Simulation summary

According to DFT-HSE06, an O vacancy (charge +1; the missing O was bonded to 1 In and 3 Zn; nearest metals Zn at 2.0 Å, In at 2.1 Å, Zn at 2.2 Å, Zn at 2.5 Å and Zn at 3.4 Å) in non-crystalline InGaZnO₄ (remark: not checked against measurements; a learned potential made the glass; it may ionize in a larger cell) has an excess energy over the mean of the next higher and next lower charge states (positive means never the ground state) of 0.66 eV.